Calculated properties

monoclinic Lu$_3$K$_3$Se$_2$S$_4$ (space group C2/m, monoclinic) / optB88-vdW (remark: doubtful: it includes the strain energy of another functional's geometry) / mixing enthalpy with respect to P$\bar{3}$m1 KLuSe$_2$ and P$\bar{3}$m1 KLuS$_2$: 6.296 meV per atom